Computed values

| crystal | system | method | pair binding energy (positive = bound) for Ge_Ga[+] + N_i[+] -> (Ge_Ga–N_i)[2+] [eV] | pair binding energy (positive = bound) for Ge_Ga[+] + N_i[0] -> (Ge_Ga–N_i)[+] [eV] | pair binding energy (positive = bound) for Ge_Ga[+] + N_i[-] -> (Ge_Ga–N_i)[0] [eV] |
|---|---|---|---|---|---|
| wurtzite gallium nitride | N-Ge pair (N_i–Ge_Ga) | HSE06 | -0.67 | 0.17 | 0.97 |